First-principles data

Compound; Symmetry; System; Functional; Result
GeSi3O8; Immm; -; DFT-PBEsol; electron effective mass m* 0.41 m₀
Ag3BO3; R-3c; -0.75% biaxial strain in the (0001) plane; DFT-PBE; "elastic strain energy 0.192 meV/atom; average in-plane normal stress (+ tensile, − compressive) -0.357 GPa"